crystal  system  functional  d(Al–As) for the bond to the leaving group [angstrom]  magnitude of the imaginary frequency ν‡ [1/cm]  internuclear distance of the nascent Al–O bond [angstrom]  angle between the incoming and leaving groups at the reaction center [deg]
second transition state in the aqueous oxidation of the Al-As bond of AlCl₂(H₂O)-AsH₂ (a cluster model of AlAs) by H₂O₂  3 further explicit waters, etchant at 1 mol/L, multistep oxidation; at this point: Al-O forms  B3LYP-D4/C-PCM  2.610  62  2.863  73